r2SCAN run on Sn4PbTe5 (I4) (remark: doubtful: the cell's symmetry or starting geometry may have kept it from a lower structure) finished: computed direct gap E_g,dir = 0.293 eV
HSE06+D3(BJ) run on Y2H2SeS3 (Pm), +1.5% strain along the [010] axis, no transverse cell relaxation finished: computed direct gap E_g,dir = 3.189 eV, strain energy per atom = 1.224 meV atom⁻¹, axial stress under uniaxial loading (tensile positive) = 1.234 GPa
HSE06 run on Ca2GeSe4 (Ama2) finished: computed direct gap E_g,dir = 2.603 eV
DD-RSH-CAM run on TiW2O8 (C2/m), constrained to the ZrW2O8 lattice finished: computed direct gap E_g,dir = 5.094 eV
DD-RSH-CAM run on Ga3Al2P2Sb3 (R3m) finished: computed direct gap E_g,dir = 0.708 eV
r2SCAN run on Ca4PCl5 (C2/m), ε_[100] = +1%, uniaxial finished: computed direct gap E_g,dir = 2.289 eV
LDA run on CsLi2RhCl6 (R-3) finished: computed direct gap E_g,dir = 1.885 eV
PBEsol run on RbLiSe (P4/nmm) finished: computed direct gap E_g,dir = 2.442 eV
r²SCANh run on Cd2Zn3S5 (R3m) finished: computed direct gap E_g,dir = 2.465 eV
vdW-DF3-opt1 run on Rb4SeTe (R-3m), -3.6% biaxial strain in the (11-20) plane, other dimensions held finished: computed direct gap E_g,dir = 1.955 eV
HSE06 run on AlSiP (P3m1), ε_[0001] = -4.5%, uniaxial finished: computed direct gap E_g,dir = 2.050 eV
MVS run on CsLiZnTe2 (P3m1) finished: computed direct gap E_g,dir = 1.945 eV